First-principles data

compound	space group	case	theory	plasma frequency of the Drude term [eV]	lab value
LiMgIn	No. 156	-	r²SCAN, from the optical spectrum	5.88	-
ScHfPd6	P63/mmc	-	r²SCAN, from the optical spectrum	3.92	-
SrMg2Cu9	P63/mmc	-	r²SCAN, from the optical spectrum	4.74	-
Hf<sub>2</sub>Zn<sub>3</sub>	No. 63	-	r²SCAN, from the optical spectrum	3.90	-
Pd<sub>4</sub>Se	No. 114	-	r²SCAN, from the optical spectrum	2.60	-
SmCuAl	No. 189	-	r²SCAN, from the optical spectrum	3.04	-
D023 HfAl3	I4/mmm	-	r²SCAN, from the optical spectrum	4.65	-
HfAg<sub>3</sub>	No. 123	-	r²SCAN+D4, from the optical spectrum	5.78	-
Heusler Cu<sub>2</sub>ZrAl	No. 225	-	r²SCAN, from the optical spectrum	5.47	-
Sc<sub>2</sub>O	No. 141	-	r²SCAN+rVV10, from the optical spectrum	2.64	-
TiTa<sub>3</sub>	No. 225	-	r²SCAN, from the optical spectrum	7.05	-
CuSn<sub>4</sub>S<sub>8</sub>	No. 216	-	r²SCAN, from the optical spectrum	2.62	-
Ca<sub>3</sub>Pd<sub>2</sub>Ga<sub>2</sub>	No. 57	-	r²SCAN, from the optical spectrum	2.29	-
TaW8	I4/mmm	-	r²SCAN, from the optical spectrum	6.62	-
Mn<sub>2</sub>Fe<sub>3</sub>Al<sub>4</sub>	No. 164	-	r²SCAN, from the optical spectrum	5.31	-
YCoGa<sub>2</sub>	No. 65	-	r²SCAN, from the optical spectrum	1.98	-
Fe<sub>5</sub>Co<sub>4</sub>	No. 139	-	r²SCAN, from the optical spectrum	6.84	-
Ti2SiC	P63/mmc	-	r²SCAN, from the optical spectrum	4.75	-
Hf<sub>4</sub>CN	No. 109	-	r²SCAN+rVV10, from the optical spectrum	3.67	-
Pa<sub>3</sub>Ru<sub>7</sub>P<sub>4</sub>	No. 12	-	r²SCAN, from the optical spectrum	2.24	-
La<sub>3</sub>Hg<sub>13</sub>	No. 38	wavelength: 350, thickness: 10	PBEsol, from the optical spectrum	3.31	-
C49 TiSi<sub>2</sub>	-	-	r²SCAN, from the optical spectrum	3.32	TiSi2 (Fddd): plasma energy 4.2 eV (optical)
FeB-type HfSi	-	-	r²SCAN, from the optical spectrum	2.99	-
Ca3Zn	Cmcm	wavelength: 555, thickness: 10	PBEsol, from the optical spectrum	3.21	-
BiU<sub>2</sub>ON	No. 119	-	r²SCAN, from the optical spectrum	0.84	-
ZrHg	P4/mmm	-	r²SCAN, from the optical spectrum	5.64	-
Y<sub>2</sub>Al<sub>2</sub>Ge<sub>3</sub>	No. 12	-	r²SCAN, from the optical spectrum	2.65	-
TaMn2B4	Immm	-	r²SCAN, from the optical spectrum	3.96	-
NdMgCu₄	F4̄3m, #216	-	r²SCAN, from the optical spectrum	4.39	-
HgBiP	No. 156	-	r²SCAN, from the optical spectrum	4.36	-
NaCu<sub>2</sub>Te<sub>2</sub>	No. 164	wavelength: 633, thickness: 10	r²SCAN, from the optical spectrum	3.32	-
TiCo3Ga2	P-3m1	-	r²SCAN, from the optical spectrum	2.97	-